First-principles data

[HSE06] Li8SiO6 in P6_3cm, #185, (21-30) slab, outermost layer LiO (out of Li2O), subsurface LiO (out of Li2O), Li (out of Li2O), Li3O3, Li (out of Li2O) and Li, from the bulk band edges: electron affinity = -0.46 eV